Within PET-OMat-S (machine-learned potential), a neutral molybdenum-on-zirconium antisite defect (site 1 of 2) in Zr2TaMoC4 (P1, No. 1) (32-atom supercell, referenced to the pure elements) is found to have a formation energy of 2.08 eV.

Within r2SCAN meta-GGA, a neutral Mn-on-Ir antisite in MnIr3 (Pm-3m) (32-atom cell, Ir-rich) (remark: doubtful) is found to have a formation energy of 0.64 eV.